- NbLi2F6 [#162], (10-11) surface, F termination above F and Li, from the bulk band edges: r²SCAN CBM depth below vacuum 4.38 eV